Simulation summary

When the reaction HfCp(NMe2)3 → C11H22HfN3* + H* (by C-H scission; HfCp(NMe2)3 = (cyclopentadienyl)tris(dimethylamido)hafnium) on pristine W(110) (1.13 nm² periodic slab model) is calculated with r²SCAN+rVV10 (remark: crowded by its periodic images), the Bader charge of the reacting W atom at the transition state is 0.17 e, the Bader charge of the reacting C atom at the transition state is 0.15 e and the Bader charge of the reacting H atom at the transition state is -0.14 e.